Calculated properties

r2SCAN shifted to the HSE06 gap run on BaBePH (P3m1, No. 156) finished: ordinary refractive index at 589 nm = 3.12, refractive index at 589 nm for light polarized along c = 3.05